DFT results

Ti6C in P-31m by PBEsol => K_0 132 GPa
Ni7W in Fm-3m, cubic by MEAM (force field) => K_0 257 GPa
AcLaTl2Te3Se in P1 by PET-OMat-S (machine-learned potential) => K_0 25 GPa
AsNO in I212121, orthorhombic by HSE06 => K_0 45 GPa